First-principles data

With optB88-vdW//rev-vdW-DF2, we obtain for the dissociation of adsorbed N2O into adsorbed N2 and O on CO-precovered Ir(111) (7.8 CO per nm²) (slab cell with a surface area of 1.03 nm²) (remark: the same calculation in rev-vdW-DF2 missed its lab check on clean surfaces' barriers; the layer rearranges into a higher form than its reference, and a lower one may exist; the top lies below the separated reactants or products) an activation energy (E_a) relative to the adsorbed reactant state of -0.02 eV.

Calculations on Si2Cl6* → SiCl2SiCl3* + Cl* on Si-terminated NiSi2(111) with 7.8 Cl nm⁻² preadsorbed (slab cell with a surface area of 1.15 nm²) with optB88-vdW//rev-vdW-DF2 (remark: the same calculation in rev-vdW-DF2 missed its lab check on clean surfaces' barriers; the surface itself rearranges; the layer rearranges into a higher form than its reference, and a lower one may exist; the saddle is mainly another motion than the bond's breaking) yield an activation energy (E_a) relative to the adsorbed reactant state of 3.04 eV, a transition-state energy referenced to the vapor-phase reactant of 2.50 eV and a TS energy shift, covered minus clean surface, gas-referenced of 2.52 eV.

With RPBE//rev-vdW-DF2, we obtain for HCHO* → HCO* + H* on Ru(0001) at an hfac precoverage of 1.3 nm⁻² (1.59 nm² cell, hfac: hexafluoroacetylacetonate) an activation energy (E_a) relative to the adsorbed reactant state of 0.12 eV and a transition-state energy relative to the separately adsorbed products of 0.48 eV.

With r²SCAN+rVV10//rev-vdW-DF2, we obtain for the elementary step CCHCCCHCHCC* + * → CCCHCHCC* + CHC* on Rh(100) (remark: the same calculation in rev-vdW-DF2 missed its lab check; the barrier may be too low, as DFT didn't follow the whole path) an activation energy (E_a) relative to the adsorbed reactant state of 1.02 eV.

With optB88-vdW//rev-vdW-DF2, we obtain for the reaction SiH2Cl2* → SiHCl2* + H* on Ni-terminated δ-Ni2Si(100) (axes b < a < c) precovered with 5.7 CO per nm² (slab cell with a surface area of 1.05 nm²) (remark: the same calculation in rev-vdW-DF2 missed its lab check on clean surfaces' barriers; the layer rearranges into a higher form than its reference, and a lower one may exist; an adsorbed state may be short-lived) an activation energy (E_a) relative to the adsorbed reactant state of 0.05 eV.

With optB88-vdW//rev-vdW-DF2, we obtain for the reaction Ni(iPr-dad)2* → Ni(CH3CH(CH3)NCHCHNC(CH3)CH3)(iPr-dad)* + H* on Ni/Si-terminated NiSi(111) precovered with 3.9 CH3 per nm² (1.54 nm² cell, iPr-dad: 1,4-diisopropyl-1,4-diazabutadiene) (remark: the same calculation in rev-vdW-DF2 missed its lab check on clean surfaces' barriers) an activation energy (E_a) relative to the adsorbed reactant state of 0.71 eV.

With optB88-vdW//rev-vdW-DF2, we obtain for the reaction SiCl3CH3* → CH3* + SiCl3* on Mo/Si-terminated tetragonal MoSi2(110) (remark: the same calculation in rev-vdW-DF2 missed its lab check; DFT didn't follow the whole path) an activation energy (E_a) relative to the adsorbed reactant state of 1.64 eV and a transition-state energy referenced to the vapor-phase reactant of -0.10 eV.

With optB88-vdW//rev-vdW-DF2, we obtain for the surface step Al(C2H5)3(ads) → Al(C2H5)2(ads) + C2H5(ads) on Al/Co-terminated CoAl(110) with a preadsorbed C2H5 coverage of 4.4 nm⁻² (slab cell with a surface area of 0.91 nm²) (remark: the same calculation in rev-vdW-DF2 missed its lab check on clean surfaces' barriers; an adsorbed state may be short-lived; it may split as it lands; the layer rearranges into a higher form than its reference, and a lower one may exist; getting through the layer probably has a higher barrier) an activation energy (E_a) relative to the adsorbed reactant state of 0.63 eV.

With RPBE//rev-vdW-DF2, we obtain for the splitting of CH3NH2* into CH3* and NH2* on the NiAl(100) surface with aluminum as the outermost layer an activation energy (E_a) relative to the adsorbed reactant state of 1.88 eV and a transition-state energy referenced to the vapor-phase reactant of 0.94 eV.

Calculations on the reaction Hf(NH2)Cp2* → HfCp2* + NH2* on Hf/N-terminated HfN(100) with rev-vdW-DF2 (remark: this method missed its lab check) yield an activation energy (E_a) relative to the adsorbed reactant state of 1.14 eV.

Calculations on the reaction MoCp(CO)2(NO)* → MoCp(CO)(NO)* + CO* on Mo(110) precovered with 9.1 CO per nm² (slab cell with a surface area of 1.75 nm²) with rev-vdW-DF2 (remark: this method missed its lab check on clean surfaces' barriers; an adsorbed state may be short-lived; the barrier may be too high, as the path starts above the reactants' lowest state) yield an activation energy (E_a) relative to the adsorbed reactant state of 1.46 eV.

With optB88-vdW//rev-vdW-DF2, we obtain for the reaction Cu(hfac)2* → Cu(hfac)* + hfac* on Al/Cu-terminated η2-CuAl(001) (axes b < c < a) (hfac: hexafluoroacetylacetonate) (remark: the same calculation in rev-vdW-DF2 missed its lab check; it probably has a faster way to split; an earlier saddle may be higher) an activation energy (E_a) relative to the adsorbed reactant state of 0.20 eV and a transition-state energy referenced to the vapor-phase reactant of -5.53 eV.

Calculations on HF* dissociation to F* + H* on Al-terminated ZrAl3(110) (D0₂₃ structure) with optB88-vdW//rev-vdW-DF2 (remark: the same calculation in rev-vdW-DF2 missed its lab check) yield an activation energy (E_a) relative to the adsorbed reactant state of 0.08 eV and a transition-state energy referenced to the vapor-phase reactant of -0.20 eV.

With r²SCAN+rVV10//rev-vdW-DF2, we obtain for CF2CCHCCF* dissociating to CCCHCCF2* + F* on Al/Cu-terminated θ-CuAl2(101) (remark: the same calculation in rev-vdW-DF2 missed its lab check; the surface itself rearranges) an activation energy (E_a) relative to the adsorbed reactant state of 0.50 eV and a transition-state energy referenced to the vapor-phase reactant of -3.66 eV.

Calculations on the reaction Si3H8* → SiH3SiH2* + SiH3* on Co/Si-terminated CoSi(100) precovered with 13.7 Si per nm² (1.17 nm² cell) with rev-vdW-DF2 (remark: this method missed its lab check on clean surfaces' barriers) yield an activation energy (E_a) relative to the adsorbed reactant state of 0.95 eV, a transition-state energy relative to the separately adsorbed products of 2.17 eV and a transition-state energy referenced to the vapor-phase reactant of 0.37 eV.

With rev-vdW-DF2, we obtain for dissociation of surface-bound cyclo[C(CHCH2)CHCHCHCH] into cyclo[C(CHCH)CHCHCHCH]* and H* on Ni2Al3(10-11) terminated by Al (remark: this method missed its lab check) an activation energy (E_a) relative to the adsorbed reactant state of 1.80 eV.